DFT results

With r2SCAN+rVV10, we obtain for NpH<sub>3</sub>CPO<sub>5</sub> [P-1, #2] a largest magnetic moment from the spin density integrated over an atomic sphere of 0.77 Bohr magnetons.